Calculated properties

We ran HSE06-D3(BJ) on the band of the O-H stretch of OH bonded to Si (one mode per cell) at the reacting site after the step O-HfCl3* + H2 → O-HfHCl2* + HCl (earlier: HfCl4 binds at O-H and loses Cl as HCl) on OH-terminated α-cristobalite SiO₂(101) with 4.9 single Si-OH groups per nm² (cell area 1.6 nm²) (remark: such values missed their lab check in r2SCAN+rVV10; the product may have lower forms) and found that its vibrational frequency in the harmonic approximation is 3862 cm^-1.